Calculated properties

- solid C8H12Si (SMILES C=C[Si](C=C)(C=C)C=C), molecular crystal, space group Pbca, Z = 8: r2SCAN-D4//rev-vdW-DF2 (remark: the same calculation in rev-vdW-DF2 missed its lab check on differences between like compounds) static sublimation energy (no vibrations) 65.5 kJ/mol, sublimation enthalpy at 298 K 60.9 kJ/mol, D4 dispersion part of the static sublimation energy 42.0 kJ/mol